Q: What does r²SCAN give for Ti8C4N3 (C2/m)?
A: The plasma energy in r2SCAN is 3.58 eV, the resistivity at 300 K of a square wire 8 nm wide in r2SCAN is 37.7 μΩ cm, the phonon-limited resistivity at 77 K by Ziman's formula in r2SCAN is 1.04 μΩ cm, the Drude lifetime of the electrons at 300 K in r2SCAN is 15.5 fs, the rise of the phonon-limited resistivity with temperature at 300 K in r2SCAN is 0.510 % per K and the ratio of the highest to the lowest resistivity by direction in r2SCAN is 1.13.

Task: estimate the r²SCAN result for hexagonal PrCuIn (P-62m, no. 189).
Answer: plasma energy in r2SCAN 2.89 eV, resistivity at 300 K of a square wire 8 nm wide in r2SCAN 52.7 μΩ cm, phonon-limited resistivity at 77 K by Ziman's formula in r2SCAN 13.49 μΩ cm, Drude lifetime of the electrons at 300 K 9.0 fs, rise of the phonon-limited resistivity with temperature at 300 K in r2SCAN 0.344 % per K and ratio of the highest to the lowest resistivity by direction in r2SCAN 1.97

Q: What does r²SCAN give for AgZn7Al4 (P-3m1)?
A: The plasma energy in r2SCAN is 7.81 eV, the resistivity at 300 K of a square wire 8 nm wide in r2SCAN is 14.8 μΩ cm, the phonon-limited resistivity at 77 K by Ziman's formula in r2SCAN is 1.31 μΩ cm, the Drude lifetime of the electrons at 300 K is 10.0 fs, the rise of the phonon-limited resistivity with temperature at 300 K in r2SCAN is 0.364 % per K and the ratio of the highest to the lowest resistivity by direction in r2SCAN is 1.83.

Task: estimate the r²SCAN result for rhombohedral ScTi2B4C (R-3m, no. 166).
Answer: plasma energy in r2SCAN 3.85 eV, resistivity at 300 K of a square wire 8 nm wide in r2SCAN 27.1 μΩ cm, phonon-limited resistivity at 77 K by Ziman's formula in r2SCAN 0.30 μΩ cm, Drude lifetime of the electrons at 300 K 25.9 fs, rise of the phonon-limited resistivity with temperature at 300 K in r2SCAN 0.563 % per K and ratio of the highest to the lowest resistivity by direction in r2SCAN 1.70

Task: estimate the r²SCAN result for monoclinic Ni3PdSi4 (P2_1/m, no. 11).
Answer: plasma energy in r2SCAN 5.05 eV, resistivity at 300 K of a square wire 8 nm wide in r2SCAN 19.3 μΩ cm, phonon-limited resistivity at 77 K by Ziman's formula in r2SCAN 1.86 μΩ cm, Drude lifetime of the electrons at 300 K 13.6 fs, rise of the phonon-limited resistivity with temperature at 300 K in r2SCAN 0.380 % per K and ratio of the highest to the lowest resistivity by direction in r2SCAN 1.33

Task: estimate the r²SCAN result for orthorhombic HfZr2O (Pnna, no. 52).
Answer: plasma energy in r2SCAN 2.88 eV, resistivity at 300 K of a square wire 8 nm wide in r2SCAN 26.0 μΩ cm, phonon-limited resistivity at 77 K by Ziman's formula in r2SCAN 7.00 μΩ cm, Drude lifetime of the electrons at 300 K in r2SCAN 12.5 fs, rise of the phonon-limited resistivity with temperature at 300 K in r2SCAN 0.370 % per K and ratio of the highest to the lowest resistivity by direction in r2SCAN 7.86

Task: estimate the the bands' velocities (r²SCAN, with PBEsol's spin-orbit correction) result for rhombohedral Hf2InC (R-3m, no. 166) (spin-orbit: if heavy).
Answer: plasma energy in r2SCAN 4.16 eV

Q: What does the bands' velocities (r²SCAN, with PBEsol's spin-orbit correction) give for rhombohedral LaThAs2 (R-3m, no. 166) (spin-orbit: if heavy)?
A: The plasma energy in r2SCAN is 4.21 eV.

Q: What does r²SCAN give for rhombohedral Ti7Cd3C4 (R-3m, no. 166)?
A: The plasma energy in r2SCAN is 3.06 eV, the resistivity at 300 K of a square wire 8 nm wide in r2SCAN is 34.6 μΩ cm, the phonon-limited resistivity at 77 K by Ziman's formula in r2SCAN is 3.84 μΩ cm, the Drude lifetime of the electrons at 300 K in r2SCAN is 17.1 fs, the rise of the phonon-limited resistivity with temperature at 300 K in r2SCAN is 0.410 % per K and the ratio of the highest to the lowest resistivity by direction is 3.06.

Task: estimate the r²SCAN result for orthorhombic RbAg3Au2 (Cmcm, no. 63).
Answer: plasma energy in r2SCAN 3.29 eV, resistivity at 300 K of a square wire 8 nm wide in r2SCAN 40.7 μΩ cm, phonon-limited resistivity at 77 K by Ziman's formula in r2SCAN 4.83 μΩ cm, Drude lifetime of the electrons at 300 K in r2SCAN 21.3 fs, rise of the phonon-limited resistivity with temperature at 300 K in r2SCAN 0.340 % per K and ratio of the highest to the lowest resistivity by direction 4.61

Task: estimate the the bands' velocities (r²SCAN, with PBEsol's spin-orbit correction) result for cubic Mg2PtCu (Fm-3m, no. 225) (spin-orbit: if heavy).
Answer: plasma energy in r2SCAN 7.44 eV

Task: estimate the the bands' velocities (r²SCAN, with PBEsol's spin-orbit correction) result for Ac4Mg3Cd5Al8 (P-4m2) (spin-orbit: if heavy).
Answer: plasma energy in r2SCAN 3.92 eV

Q: What does r²SCAN give for monoclinic Ti3CN2 (C2/m, no. 12)?
A: The plasma energy in r2SCAN is 5.62 eV, the resistivity at 300 K of a square wire 8 nm wide in r2SCAN is 28.8 μΩ cm, the phonon-limited resistivity at 77 K by Ziman's formula in r2SCAN is 0.81 μΩ cm, the Drude lifetime of the electrons at 300 K in r2SCAN is 9.5 fs, the rise of the phonon-limited resistivity with temperature at 300 K is 0.484 % per K and the ratio of the highest to the lowest resistivity by direction in r2SCAN is 1.42.

Q: What does the bands' velocities (r²SCAN, with PBEsol's spin-orbit correction) give for rhombohedral LiAu2 (R-3m, no. 166) (spin-orbit: if heavy)?
A: The plasma energy in r2SCAN is 7.75 eV.